[rev-vdW-DF2] SiClI2(ads) → SiI2(ads) + Cl(ads) on Si-terminated NiSi2(111) (remark: this method missed its lab check; a reactant or product has no intact minimum): forward activation barrier from the adsorbed reactant = 0.72 eV
[r²SCAN + T-matrix and Boltzmann transport] wurtzite GaN (P63mc), interstitial O, charge +1, 1 unpaired electron, no free-carrier scattering, averaged over directions (remark: this method missed its lab check on dopants that give free carriers; the defect's scattering is probably a little low; leaves out scattering by the defect's spin or reorientation): κL at 300 K with 1 × 10¹⁷ defects/cm³ = 240 W/(m·K), κL at 300 K with 1 × 10¹⁸ defects/cm³ = 238 W/(m·K), lattice thermal conductivity κl (300 K, 1e19 defects/cm³) = 216 W/(m·K), κL at 300 K with 1 × 10²⁰ defects/cm³ = 136 W/(m·K), phononic thermal conductivity at 300 K with 1 × 10²¹ defects per cubic centimetre = 56.0 W/(m·K)
[RPBE//rev-vdW-DF2] PO adsorbed on Al-terminated θ-CuAl2(001) (remark: the same calculation in rev-vdW-DF2 missed its lab check): ΔE_form with H2O, PH3 and H2 gases as the energy reference = -1.32 eV
[rev-vdW-DF2] decomposition of chemisorbed or physisorbed SiF2CH3 to surface-bound SiFCH3 and F on Co/Si-terminated CoSi(100) (remark: this method missed its lab check; no saddle was found on the path; the top lies below the separated reactants or products): peak energy of the proposed reaction pathway with respect to the adsorbed reactant = 0.34 eV
[r²SCAN on r²SCAN+rVV10 geometries] Ru(0001)-(1×1)-H with H in all fcc hollows, C atom (in C9H24NO3Si, which has no bond to the surface; bonded to 2 H, O and C; 4.1 Å above the adsorbate-free surface's top heavy atom; one of 2 alike) of reacted (3-aminopropyl)triethoxysilane (turned into C9H24NO3Si (with H from the slab, with no bond to the surface)), surface coverage 0.63 nm⁻² (remark: other products may be lower): ground-state QTAIM charge of C = 0.50 e
[ωB97M-V//ωB97X-D3(BJ)] the gas-phase dissociative ionization e⁻ + Hf(NMe2)2(OEt) → Hf(NMe2)2⁺ + OEt + 2 e⁻ (remark: not checked against measurements; a structure keeps a stray imaginary mode): thermochemical reaction threshold ΔE(0 K) = 10.69 eV
[HSE06 ΔSCF on r²SCAN+rVV10 geometries] α-cristobalite SiO2(101) with 2.4 OSiMe3 and 2.4 OH per nm², C atom (in C2H4O2; bonded to 3 H and C) of reacted acetic acid (turned into C3H7O2 (with CH3 from the slab, on Si)), coverage 0.61 per nm² (remark: its lab check passed, but had no case like this; one of several forms of this termination; other products may be lower): binding energy Eb of the carbon 1s level with respect to the vacuum level of the surface without adsorbates (calibrated to one measured line) = 289.87 eV
[BEEF-vdW on rescaled rev-vdW-DF2 geometries] single Br-for-Al substitution 4.2 Å under the mixed Al–Ni termination of NiAl(110) (remark: the same calculation in rev-vdW-DF2 missed its lab check on pure metals): formation energy of substitutional Br on the Al site relative to HBr(g) − 1/2 H2(g) and Al(s) = 4.53 eV
[DD-r²SCAN] diamond cubic Si (Fd-3m), Au on Si's site next to interstitial F, net spin 1 μB at charge +1 and 2 μB at charge 0 (remark: it has rearranged away from the named sites; the spin is unsure; such values missed their lab check): ΔE_rel at q = +1, initial geometry q = 0 = 0.10 eV, mean number of phonons emitted (Huang–Rhys factor) on relaxing in charge state +1 from the charge 0 geometry = 8.1, effective mode energy in charge state +1, one-dimensional +1/0 configuration coordinate = 13 meV, ΔE_rel at q = 0, initial geometry q = +1 = 0.09 eV, mean number of phonons emitted (Huang–Rhys factor) on relaxing in charge state 0 from the charge +1 geometry = 8.1, effective mode energy in charge state 0, one-dimensional +1/0 configuration coordinate = 12 meV
[harmonic transition-state theory on RPBE//rev-vdW-DF2] dissociation of adsorbed Rh(cyclo[CH2CH2CHCHCH2CHCHCH]) into Rh* and cyclo[CH2CH2CHCHCH2CHCHCH]* on Rh(211) (remark: the barrier may be too low, as DFT didn't follow the whole path; DFT didn't follow the whole path): log10 of the rate constant of the forward reaction in s⁻¹ at 200 °C = 4.1, log10 of the rate constant of the forward reaction in s⁻¹ at 300 °C = 5.7, log10 of the rate constant of the forward reaction in s⁻¹ at 400 °C = 6.8, log10 of the backward rate constant in site⁻¹ s⁻¹ at 300 °C and unit coverages = 6.9
[ωB97M-V//PBE0-D3(BJ)] gas-phase reaction NbCl4(SMe) → NbCl4 + SMe (remark: not checked against measurements): enthalpy of bond dissociation at 298 K = 183.4 kJ/mol, ΔGr at 298 K and 1 bar = 131 kJ/mol, ΔGr at 500 K and 1 bar = 96 kJ/mol, ΔGr at 700 K and 1 bar = 62 kJ/mol
[r²SCAN molecular dynamics] Cu(100), with half a layer of Cl in fourfold hollows (c(2×2)), recoil ejection of Cl from the surface, kick along the outward normal to the Cl atom, which has 4 Cl-Cu bonds to the surface and is outermost, 1.01 nm² cell at 0 K, one trajectory after a recoil of 3.755 eV (remark: the fragment may still share charge with the slab where its flight was stopped): largest force drawing Cl back toward the surface = 1.70 eV/Å, outward normal displacement of Cl at peak force = 0.67 angstrom, ejection angle from the surface normal as the Cl clears the surface = 0 degrees, kinetic energy of Cl parallel to the surface at the moment of escape = 0.00 eV, kinetic energy of the substrate when Cl clears the surface = 0.10 eV, largest slab-atom displacement at the moment the ejected Cl comes clear = 0.15 angstrom
[r²SCAN+rVV10] Si4O5N2 in non-crystalline form, reaction Si-O + H2O → Si-OH + H-O of one molecule with one Si-O bond, at the TS for a typical Si–O bond with length 1.62 Å and Si–O–Si angle 124°, attacked Si having 3 O and 1 N neighbors, leaving O having 2 Si (remark: a learned potential made the glass; the attacked bond doesn't fully break; a higher saddle may lie on the way): Si–O distance (attacked atom to leaving atom) = 1.80 angstrom, Si–O distance (attacked atom to the molecule's O) = 1.76 angstrom, separation between the incoming molecule's O and the transferred H = 1.56 angstrom, separation between the departing oxygen and the hydrogen being transferred = 1.02 angstrom
[ωB97M-V/SMD//B3LYP-D4] intermediate in the aqueous cleavage of the Si-Si bond of Si(OSiH3)(SiH3)2-SiH3 (a cluster model of silicon under its native oxide) by HF2⁻, 3 further explicit waters, etchant at 1 mol/L, direct path with no adduct; at this point: with the bond broken and a new group on the center: Wiberg index of the scissile Si–Si bond to the leaving group = 0.03, charge of the central Si in Knizia's intrinsic atomic orbital scheme = 1.08 e, IAO partial charge of the leaving silicon atom = -0.24 e, Wiberg bond order of the new Si–F bond = 0.58
[r²SCAN+rVV10] magnesium- and tin-codoped wurtzite AlN, with 25% and 25% of cation sites occupied, respectively, fully relaxed Al24Mg12Sn12N48 supercell, one special quasi-random structure: mean in-plane Born effective charge of Al (plane normal to c) = 2.56 e, average Born effective charge of Al, ∥ c = 2.67 e, mean in-plane Born effective charge of Mg (plane normal to c) = 1.85 e, average Born effective charge of Mg, ∥ c = 1.97 e, mean in-plane Born effective charge of Sn (plane normal to c) = 3.20 e, average Born effective charge of Sn, ∥ c = 3.48 e
[CCSD(T)//ωB97X-D3(BJ)] gas-phase dissociation HfCl(NMe2) → Hf(NMe2) + Cl (remark: not checked against measurements; the spin-orbit correction may lower a closed shell slightly too much): BDE(0 K) = 5.27 eV
[LDA] La/F co-substituted anatase TiO2 with 1 La on the Ti sublattice and 1 F on the O sublattice per 8 f.u., lowest-energy configuration found, zero stress, space group Cm, ideal anatase axes with a ≤ b (remark: the same calculation in PBEsol on the r2SCAN+rVV10 structure missed its lab check; functionals give different space groups): ion-clamped dielectric constant in the a direction = 5.75, bb component of the electronic dielectric tensor = 6.30, high-frequency dielectric constant along c = 5.80
[RPBE//rev-vdW-DF2] CH2OH adsorbate on Ir(111) (remark: the same calculation in rev-vdW-DF2 missed its lab check): ΔE_form with CH4, H2O and H2 gases as the energy reference = 1.61 eV
[HSE06 (partly with r²SCAN force constants) + T-matrix and Boltzmann transport] wurtzite AlN (P63mc), Fe on Al's site, neutral, 5 unpaired electrons, 1e20 defects/cm³ (remark: the same calculation in r2SCAN missed its lab check; leaves out scattering by the defect's spin or reorientation): 300 K lattice thermal conductivity k⊥c = 202 W/(m·K), phonon thermal conductivity parallel to the c-axis at T = 300 K = 195 W/(m·K)
[transition-state theory on rev-vdW-DF2//r²SCAN+rVV10] clean molybdenum (110) surface, 1-octanethiol adsorbed, in-plane cell area 1.54 nm², pressure of the gas 10 Pa (remark: this method missed its lab check on desorption): log10 θeq of the intact molecule at 250 °C, neglecting reactions = 0.0
[r²SCAN+rVV10] single W adatom on a pseudomorphic Mo monolayer on W(110) (remark: the added element's arrangement is assumed): distance to the closest Mo atom at the energetically most favorable site = 2.40 angstrom, vertical distance above the outermost atom of the clean surface, at the minimum-energy site = 1.80 angstrom, net atomic charge from Bader analysis at the most stable site = -0.22 e, adatom local spin magnetic moment, magnitude, by Hirshfeld analysis at the energetically most favorable site = 0.00 μ_B
[r²SCAN with a full core hole] amorphous In-Ga oxide (In:Ga = 3:1), O atom (neighbours Ga at 1.86 Å (which has 4 O), In at 2.09 Å (6 O), In at 2.15 Å (6 O); 3.41 Å from the defect) at an O vacancy (charge +2; the missing O was bonded to 3 In and 1 Ga; nearest metals In at 2.4 Å, In at 2.4 Å, In at 2.7 Å, Ga at 3.0 Å and Ga at 3.5 Å), 1 eV broadening, energy scale calibrated to ZnO's measured peak (remark: such values missed their lab check; a learned potential made the glass; includes a lasting rearrangement of the glass): oxygen K-edge XAS onset (0.25 Mb cross-section threshold) = 531.91 eV, absorption-weighted mean photon energy ⟨E⟩ at the O K edge from 528 to 548 eV = 538.35 eV, X-ray absorption peak energy Ep (O K edge, 1st of 2 peaks) = 534.3 eV, O K-edge absorption peak energy (2nd of 2 peaks) = 537.7 eV
[LAK on r²SCAN geometries] a-InGaZnO (In:Ga:Zn = 1:4:1), O atom (of those within 4 Å) whose 1s level changes most at an O vacancy (charge +2) (remark: such values missed their lab check; a learned potential made the glass; some sites include a lasting rearrangement of the glass): mean abs(C_Q) of ¹⁷O over 8 sites = 4.37 MHz, smallest absolute ¹⁷O NQCC (C_Q) of 8 oxygen sites = 3.19 MHz, max abs(C_Q) of ¹⁷O over 8 sites = 6.32 MHz, SD (1σ) of abs(C_Q) for ¹⁷O over 8 sites = 1.10 MHz
[LAK] N on O's site in a stack of amorphous Al2O3 between W(110) electrodes, 1.4 Å from the electrode's outer plane at interface 1, at a site bonded to 1 Al + 3 W, 8.8×10¹³ per cm² (remark: one site in one model; not checked against measurements): ΔEf at the gate-electrode Fermi level, N2 and O2 molecules as references = 2.18 eV
[HSE06] sinoite (disilicon dinitride oxide), antisite N on the O sublattice (N_O), charge +1, spin 1, about Cs symmetry, nucleus: Si with 4 N at 1.69 to 1.77 Å, 1.77 Å from the atom with the most spin, mean of 2 alike (remark: HSE06, which gave the structure, may spread the hole too far): site spin magnetisation (Voronoi-cell integration) = -0.016 electrons, l = 0 projected spin population in the atom's PAW sphere = -0.006 electrons, p-orbital spin population in the atom's PAW sphere = -0.018 electrons, integrated d spin density inside the atomic PAW sphere = 0.001 electrons
[PBEsol + Landauer transport] C54 TiSi2(001) / about 5 Å of melt-quenched TiN / C54 TiSi2(001) junction, the lowest in energy of 3 small samples, listed from the bottom up, close-packed rows parallel, with a the shortest axis and c the longest (remark: the same calculation in r2SCAN missed its lab check on sharp joins of pure metals; a learned potential made the glass; the film has reacted with the leads): ASR (area-specific resistance) = 4.02 fΩ m², mean probability of electron backscattering at the interface = 68.4 %, Landauer G/A = 0.1699 ×10¹⁵ S/m²
[r²SCAN + T-matrix and Boltzmann transport] cubic gallium monoarsenide, interstitial O atom (O_i), electrically neutral, 1x10^20 defects/cc (remark: this method missed its lab check; rough, as an atom is too loosely held to be harmonic; its structure depends on the supercell's size): average defect scattering rate of 0.5 THz phonons from the force-constant difference alone = 0.037 ns⁻¹, average defect scattering rate of 1 THz phonons from the force-constant difference alone = 85 ns⁻¹, average defect scattering rate of 1.5 THz phonons from the force-constant difference alone = 5.3 ns⁻¹, average defect scattering rate of 2 THz phonons from the force-constant difference alone = 36 ns⁻¹, average defect scattering rate of 3 THz phonons from the force-constant difference alone = 28 ns⁻¹, average defect scattering rate of 4 THz phonons from the force-constant difference alone = 4.0 ns⁻¹
[HSE06-D3(BJ)//r²SCAN+rVV10] amorphous Si3N4 with 4.3 NH2 and 4.3 NH per nm², carrying the product of Ru(chd)(CO)3 → Ru(chd)(CO)2* + CO, reaction Ru(chd)(CO)2* + H2 → Ru(chd)(CO)2(H2) (which leaves the surface), 1.16 nm² cell (remark: not checked against measurements; its edge-sharing tetrahedra may be unusually reactive; one patch of a glass that a learned potential made; the slab has a lower form): activation energy from the adsorbed state = 0.86 eV, ΔETS (vs. separated reactants) = 0.67 eV, final-state energy with products adsorbed, relative to reactants at infinite separation = 0.04 eV, ΔE, separated reactants → separated products = 0.81 eV, E_des of the gaseous product = 0.76 eV
[r²SCAN+rVV10] clean platinum (111) surface, reaction aniline → C6H6N* + H* (by C-H scission), lateral cell area: 1.07 nm² (remark: this method missed its lab check on barriers; its electronic state is in doubt): activation energy from the adsorbed state = 1.48 eV, ΔETS (vs. separated reactants) = -1.19 eV
[HSE06 on r²SCAN geometries] amorphous In-Ga-O with In:Ga = 1:2, O atom (bonded to 1 In and 3 Ga; 2.71 Å from the defect) at an O vacancy holding one H (charge +1; as H on metal; the missing O was bonded to 1 In and 3 Ga; nearest metals Ga at 2.1 Å, Ga at 2.1 Å, In at 2.2 Å, Ga at 2.4 Å and Ga at 3.2 Å) (remark: such values missed their lab check; a learned potential made the glass; the sign means little, as η is near 1): electric quadrupole coupling constant C_Q of the O-17 nucleus = 2.04 MHz
[LAK on r²SCAN geometries] amorphous InGaZnO4 with a low mass density of 5.53 g cm⁻³, O atom (bonded to 3 Ga; 3.97 Å from the defect) at an O vacancy (charge 0; the missing O was bonded to 1 Ga and 2 Zn; nearest metals Zn at 1.7 Å, Ga at 1.9 Å, Zn at 2.5 Å, Zn at 3.3 Å and Ga at 3.8 Å) (remark: such values missed their lab check; a learned potential made the glass; it may ionize in a larger cell): electric quadrupole coupling constant C_Q of the O-17 nucleus = 4.25 MHz
[HSE06 on r²SCAN geometries] SiC (F-43m), V on Si's site at the antiphase boundary on (110), after sliding sideways from the ideal structure, charge +1 (remark: not checked against measurements): segregation energy at the site closest to the fault plane (negative = bound) = -0.200 eV, ΔE_seg (most favorable site near the fault, negative = segregation favored) = -0.355 eV